Q: What does HSE06 give for MnFeIn2 (No. 123) (remark: doubtful: it relaxed to a cell whose proportions differ from the given one's by over 8%)?
A: The density of states within about 0.4 eV of the Fermi level is 0.309 states/eV per atom, the spin polarisation near the Fermi level is -8.23 %, the highest zone-centre vibration of the computed cell is 216.6 cm⁻¹ and the largest spin moment on one atom is 4.270 μB.

Task: estimate the PBEsol result for WNi3Zn2 (P4/mmm).
Answer: density of states within about 0.4 eV of the Fermi level 0.533 states/eV per atom

Q: What does HSE06 give for Sr3La3AlGa2Si3 (No. 5)?
A: The density of states within about 0.4 eV of the Fermi level is 0.408 states/eV per atom.

Task: estimate the LDA result for Ti5Nb (No. 191).
Answer: density of states within about 0.4 eV of the Fermi level 1.270 states/eV per atom

Task: estimate the MS0 result for Cd3Pt2Au (No. 123).
Answer: density of states within about 0.4 eV of the Fermi level 0.272 states/eV per atom

Q: What does TM give for Cd3Hg3S2Se4 (No. 164) (constrained to the Cd3Sn3S2Se4 lattice)?
A: The density of states within about 0.4 eV of the Fermi level is 0.347 states/eV per atom.

Q: What does PBEsol give for TaNb2C2 (C2/m)?
A: The density of states within about 0.4 eV of the Fermi level is 0.399 states/eV per atom.

Q: What does PBEsol give for MgZnSi (F-43m)?
A: The density of states within about 0.4 eV of the Fermi level is 0.121 states/eV per atom and the highest zone-centre vibration of the computed cell is 328.1 cm⁻¹.

Task: estimate the HSE06 result for Nb3Pd (No. 65).
Answer: density of states within about 0.4 eV of the Fermi level 0.682 states/eV per atom

Task: estimate the r2SCAN result for Ni3PdSi8 (No. 221).
Answer: density of states within about 0.4 eV of the Fermi level 0.259 states/eV per atom, highest zone-centre vibration of the computed cell 420.7 cm⁻¹ and energy of mixing from NiSi2 and PdSi2 in the Fm-3m structure 17.17 meV/atom

Q: What does r2SCAN give for Ta2Nb3V (No. 166)?
A: The density of states within about 0.4 eV of the Fermi level is 0.979 states/eV per atom, the highest zone-centre vibration of the computed cell is 360.7 cm⁻¹ and the energy of mixing from TaV2 and TaNb2 in the Fd-3m structure is 20.69 meV/atom.

Task: estimate the BEEF-vdW result for Co4Ni2Al3In3 (No. 139).
Answer: density of states within about 0.4 eV of the Fermi level 0.603 states/eV per atom, spin polarisation near the Fermi level 2.48 %, largest spin moment on one atom 0.585 μB and energy of mixing from Co2NiAl3 and Co2NiIn3 in the P4/mmm structure 91.74 meV/atom

Task: estimate the r2SCAN result for In3Al4P4Bi3 (No. 160).
Answer: density of states within about 0.4 eV of the Fermi level 0.226 states/eV per atom

Task: estimate the r2SCAN result for MgHf2N (No. 12).
Answer: density of states within about 0.4 eV of the Fermi level 0.480 states/eV per atom and highest zone-centre vibration of the computed cell 526.2 cm⁻¹

Q: What does optPBE-vdW give for SrCaRh4Sn4 (Cmmm)?
A: The density of states within about 0.4 eV of the Fermi level is 0.490 states/eV per atom and the energy of mixing from SrRh2Sn2 and CaRh2Sn2 in the I4/mmm structure is 1.765 meV/atom.

Task: estimate the HSE06 result for L12 CoPt3.
Answer: density of states within about 0.4 eV of the Fermi level 0.534 states/eV per atom, spin polarisation near the Fermi level -0.17 % and largest spin moment on one atom 2.505 μB
Experiment gives CoPt3 (Pm-3m) an ordered moment of 1.64 μB (L1_2 ordered, for Co, bulk, chemically ordered, polarized neutron scattering).